{"compound": "isolated Ag adatom on Al(111) under 1.5% biaxial tensile strain", "method": "r2SCAN+rVV10", "adatom–surface-atom exchange energy [eV]": 0.348}